{"compound": "copper(110) surface", "space_group": "#225", "system": "5.0 Å thick film", "method": "PBE", "work function [eV]": 4.47, "experiment": "work function = 4.5 eV (single crystal, (110) face, angle-resolved photoemission)"}